DFT results

| Formula | Symmetry | Theory | Result |
|---|---|---|---|
| orthorhombic Zr2AlSn3 | Amm2 | r²SCAN | number of electrons in occupied 5p states per Sn atom 2.7; barycentre of the filled part of the Sn 5p band referenced to the Fermi energy -3.13 eV |
| tetragonal Sc2MgGa9 | P4/mmm | r²SCAN | number of electrons in occupied 3d states per Sc atom 2.1; barycentre of the filled part of the Sc 3d band referenced to the Fermi energy -2.34 eV; number of electrons in occupied 4s states per Ga atom 1.2; barycentre of the filled part of the Ga 4s band referenced to the Fermi energy -6.24 eV; number of electrons in occupied 4p states per Ga atom 2.1; barycentre of the filled part of the Ga 4p band referenced to the Fermi energy -3.96 eV |
| tetragonal Zr2CrPd | P4/mmm | r²SCAN | number of electrons in occupied 4d states per Zr atom 3.0; barycentre of the filled part of the Zr 4d band referenced to the Fermi energy -2.19 eV; number of electrons in occupied 3d states per Cr atom 5.1; barycentre of the filled part of the Cr 3d band referenced to the Fermi energy -1.89 eV; number of electrons in occupied 4d states per Pd atom 9.2; barycentre of the filled part of the Pd 4d band referenced to the Fermi energy -3.84 eV |
| monoclinic TlPtH2Cl8 | C2/m | r²SCAN+rVV10 | number of electrons in occupied 6s states per Tl atom 1.6; thallium 6s band centre (filled states only, valence band top at zero) -4.31 eV; number of electrons in occupied 6p states per Tl atom 1.0; number of electrons in occupied 5d states per Pt atom 8.0; platinum 5d band centre (filled states only, valence band top at zero) -4.41 eV; number of electrons in occupied 1s states per H atom 0.5 |
| tetragonal MgNi2Ga2 | P4/mbm | r²SCAN | number of electrons in occupied 3d states per Ni atom 9.0; barycentre of the filled part of the Ni 3d band referenced to the Fermi energy -2.14 eV; number of electrons in occupied 4s states per Ga atom 1.2; barycentre of the filled part of the Ga 4s band referenced to the Fermi energy -7.57 eV; number of electrons in occupied 4p states per Ga atom 2.7; barycentre of the filled part of the Ga 4p band referenced to the Fermi energy -4.19 eV |
| rhombohedral Cr2RhC | R3m | r²SCAN | number of electrons in occupied 3d states per Cr atom 5.0; barycentre of the filled part of the Cr 3d band referenced to the Fermi energy -2.78 eV; number of electrons in occupied 4d states per Rh atom 8.2; barycentre of the filled part of the Rh 4d band referenced to the Fermi energy -3.03 eV; number of electrons in occupied 2p states per C atom 3.2; barycentre of the filled part of the C 2p band referenced to the Fermi energy -5.06 eV |
| rhombohedral Li4RaP2 | R-3m | r²SCAN | number of electrons in occupied 3p states per P atom 4.9; phosphorus 3p band centre (filled states only, valence band top at zero) -1.26 eV |
| tetragonal La5IrIn | P4/mmm | r²SCAN | number of electrons in occupied 5d states per La atom 2.2; barycentre of the filled part of the La 5d band referenced to the Fermi energy -1.50 eV; number of electrons in occupied 4f states per La atom 0.2; barycentre of the filled part of the La 4f band referenced to the Fermi energy -1.32 eV; number of electrons in occupied 5d states per Ir atom 7.9; barycentre of the filled part of the Ir 5d band referenced to the Fermi energy -2.79 eV |